Computed values

mTASK run on Cu2Bi2O2SSe (#99) finished: orientationally averaged effective hole mass (harmonic average) = 0.750 m₀
TASK run on BiAlPAs (#9) finished: orientationally averaged effective hole mass (harmonic average) = 0.326 m₀
DFT-LDA run on Rb2YScSe4 (P2/m) finished: orientationally averaged effective hole mass (harmonic average) = 0.391 m₀
DFT (r2SCAN) run on Lu2NbPO8 (#111) (remark: doubtful) finished: orientationally averaged effective hole mass (harmonic average) = 2.470 m₀
vdW-DF-cx run on Cs2AuBr (#225) (remark: doubtful) finished: orientationally averaged effective hole mass (harmonic average) = 1.443 m₀
MS2 run on CsKBrI (#160) (remark: doubtful) finished: orientationally averaged effective hole mass (harmonic average) = 1.746 m₀
DFT (r2SCAN) run on MgCu2SiSSe3 (#8) finished: orientationally averaged effective hole mass (harmonic average) = 0.517 m₀
SCAN+rVV10 run on Mg5ZnSe2Te4 (#156) finished: orientationally averaged effective hole mass (harmonic average) = 0.412 m₀
LMBJ run on BaPdO3 (#12) (remark: doubtful) finished: orientationally averaged effective hole mass (harmonic average) = 3.107 m₀
SOGGA run on CdZn3S3Se (#160) finished: orientationally averaged effective hole mass (harmonic average) = 0.341 m₀
DFT-LDA run on Sn2GeSiO8 (#12) finished: orientationally averaged effective hole mass (harmonic average) = 1.360 m₀
SCAN+rVV10 run on Cs3Li3P2 (#166) finished: orientationally averaged effective hole mass (harmonic average) = 2.126 m₀